V7Al (Cmmm) by r²SCAN → λ_dip (reflectance) 480 nm, R at the reflectance dip 51 %
Cs6P4W (P6_3mc) by r2SCAN+rVV10 → average atomic basin volume of cesium from Bader analysis 39.4 Å³, average atomic basin volume of tungsten from Bader analysis 17.8 Å³, average atomic basin volume of phosphorus from Bader analysis 38.9 Å³